Simulation summary

Within MACE-MPA-0 (machine-learned potential), CuNi2In2 (space group P-3m1) is found to have a shear modulus (VRH average) of 30.75 GPa, an E_Hill of 83.44 GPa, an elastic stiffness constant C11 of 133.5 GPa, an elastic stiffness constant C12 of 84.80 GPa, an elastic stiffness constant C13 of 66.72 GPa and an elastic stiffness constant C33 of 169.9 GPa.
ordered In0.25Al0.75N (space group Pm) (+2% biaxial strain in the (001) plane) was studied in MACE-MPA-0+D3(BJ) (machine-learned potential), where its E_strain equals 9.755 meV/atom and its avg. in-plane stress (+ = tension) equals 6.627 GPa.